formula & system & method & remark & binding energy (positive if bound) relative to 2 free H atoms (Fermi level at the CBM of monoclinic HfO2) [eV] \\
\hline
O vacancy with 2 added H atoms near the monoclinic HfO2(001)/amorphous SiO2 interface & 2.5 Å from interface 1, on the monoclinic HfO2 side & HISS & one site in one model; not checked against measurements & 5.86 \\